Calculated properties

When the (11-20) facet of CdInSbS (R3m) (thickness t = 4.4 Å) is calculated with r2SCAN meta-GGA, the ionisation energy is 5.56 eV.

We ran r2SCAN+rVV10 on an atomically thin sheet of TlGeF2Br (P2_1/m) (1 monolayer) and found that its ionisation energy is 5.98 eV.

When the (001) facet of Y2Te3 (Fddd) (thickness t = 19.3 Å) is calculated with DFT-LDA, the ionisation energy is 5.14 eV.

We ran HISS on a zinc substitutional on gallium (Zn_Ga) in a sheet of HgGaTeI (1 in every 9 substituted) (remark: doubtful) and found that its ionisation energy is 5.97 eV.

When the (10-11) facet of Gadox (Gd2O2S) (thickness t = 8.9 Å) is calculated with HISS, the ionisation energy is 2.51 eV.

When the (110) facet of BeCdSe2 (I-42d) (thickness t = 4.0 Å) is calculated with HSEsol, the ionisation energy is 6.83 eV.

We ran N12 on the (110) surface of Rb2NaRhF6 (Fm-3m) (12.0 Å film) and found that its ionisation energy is 4.97 eV.

When the (010) surface of RbSbF3Br (P-1) (13.6 Å film) is calculated with SOGGA, the ionisation energy is 5.86 eV.

We ran r2SCAN+SOC on the (001) facet of Sr2Pb (Pnma) (thickness t = 10.1 Å) and found that its ionisation energy is 2.58 eV.

When the (100) facet of MgPbSe2 (C2/m) (thickness t = 16.2 Å) is calculated with r2SCAN+rVV10, the ionisation energy is 4.53 eV.

We ran DFT (PBEsol) on an atomically thin sheet of Ge6SnSe8 and found that its ionisation energy is 5.41 eV.

When the (10-11) facet of Ti2Se3 (R-3c) (thickness t = 7.8 Å) is calculated with r2SCAN meta-GGA, the ionisation energy is 4.94 eV.

When the (11-20) facet of GaAlP2 (R-3m) (thickness t = 9.6 Å) is calculated with DFT (PBEsol), the ionisation energy is 5.21 eV.

We ran mBEEF on the (010) surface of RbI3 (Pnma) (13.1 Å film) and found that its ionisation energy is 6.39 eV.

We ran r2SCAN meta-GGA on the (110) surface of cubic BAs (F-43m) (22.0 Å film) and found that its ionisation energy is 5.25 eV.

When a (100) thin film of PdF4 (thickness ≈ 12 Å, Cl substituted for the outermost F) is calculated with vdW-DF3-opt2, the ionisation energy is 8.06 eV.

When the (101) surface of AgTlI2 (I4/mcm) (11.1 Å film) is calculated with TM, the ionisation energy is 5.68 eV.

We ran HSE06 hybrid DFT on a (110) thin film of Ba2AuSb (~12 Å thick, indexed on the ordered crystal's axes, outermost Sb replaced by P) and found that its ionisation energy is 3.02 eV.

When an atomically thin sheet of WSTe (R3m) (1 monolayer) is calculated with HSE06+D3 (remark: doubtful), the ionisation energy is 6.16 eV.

When the (100) facet of La4SSe5 (Immm) (thickness t = 8.6 Å) is calculated with DFT (PBEsol), the ionisation energy is 5.16 eV.

We ran HISS on the (010) facet of Cs2PbSbH (P2_1/m) (thickness t = 9.3 Å) and found that its ionisation energy is 2.88 eV.

When an atomically thin sheet of AsP (R-3m) (2-layer-thick film) is calculated with PBEsol+D3, the ionisation energy is 5.51 eV.

When the (11-20) surface of Ca3STe2 (P-3m1) (4.3 Å film) is calculated with r2SCAN meta-GGA, the ionisation energy is 5.02 eV.

When the (11-20) facet of alpha-SrUO4 (thickness t = 3.9 Å) is calculated with r2SCAN+D3(BJ)-ATM, the ionisation energy is 5.11 eV.